GGA-PBE gives the (110) face of B2 ruthenium aluminide [Pm-3m] (slab thickness = 12.6 Å) (remark: doubtful: it includes the strain energy of another functional's geometry) a surface energy γ of 2.26 J/m².